First-principles data

Q: What does HSE06 hybrid DFT give for Ba2TiSnO6 (space group P4/mmm)?
A: The calculated E_gap is 4.07 eV.